DFT results

| Formula | Space group | Theory | E_mix (ref. LiZnP and LiZnAs, both F-43m) [meV per atom] |
|---|---|---|---|
| tetragonal ordered LiZnAs0.5P0.5 | P-4m2, No. 115 | DFT (LDA) | 4.432 |